Simulation summary

PET-MAD-S 1.6 (machine-learned potential) gives Tl3In5S4 [No. 156] a ΔH_f of -0.43 eV per atom.

vdW-DF2 gives TiTaC [P21/m] a ΔH_f of -0.60 eV per atom.

MS2 gives NiCo2Al3 [P4/mmm] (remark: doubtful: it includes the strain energy of another functional's geometry) a ΔH_f of -0.64 eV per atom.

PET-OMat-S (machine-learned potential) predicts that Pb4AsI5 [C2/m] has a ΔH_f of -0.60 eV per atom.

DFT-HSE06 gives Zr6Cr3CuIr2 [No. 65] (remark: doubtful) a ΔH_f of -0.26 eV per atom.

LAK predicts that LaRu2SiAs [I4mm] has a ΔH_f of -0.94 eV per atom.

vdW-DF-cx predicts that ordered W0.5Mo0.5Rh [No. 139] has a ΔH_f of -0.19 eV per atom.

DFT-r2SCAN predicts that Ti3IrCuIn3 [No. 174] has a ΔH_f of -0.40 eV per atom.

GAM predicts that ScAl2N3 [No. 119] has a ΔH_f of -0.67 eV per atom.

SevenNet-l3i5 (machine-learned potential) predicts that Rb2SF4Br2 [No. 139] has a ΔH_f of -1.70 eV per atom.

DFT-HSE06 predicts that IrIn2 [No. 225] has a ΔH_f of -0.28 eV per atom.

LAK predicts that CdHg2SeTe2 [No. 119] (remark: doubtful: it includes the strain energy of another functional's geometry) has a ΔH_f of -0.21 eV per atom.

DFT-PBEsol gives calcium metatantalate [No. 12] a ΔH_f of -3.06 eV per atom.

DFT-PBEsol gives SrLi2Al3 [No. 191] a ΔH_f of -0.19 eV per atom.

MACE-MPA-0 (machine-learned potential) predicts that BaSrPtO3 [No. 12] has a ΔH_f of -2.11 eV per atom.

LAK predicts that Pd2AuSn [No. 225] has a ΔH_f of -0.29 eV per atom.